Calculated properties

1. double perovskite Ca₂CrO₆Re: HSE06 hybrid DFT maximum absolute site-projected moment within Cr spheres 2.36 μ_B, maximum absolute site-projected moment within Re spheres 0.89 μ_B
2. monoclinic AuCs₂Cu₂I₆ (space group C2/m): HSE06 hybrid DFT maximum absolute site-projected moment within Au spheres 0.22 μ_B